La5Ge3N in No. 140 by DFT (r2SCAN) → nearest-neighbour bond length d(La–N) 2.35 angstrom, nearest-neighbour bond length d(La–Ge) 3.18 angstrom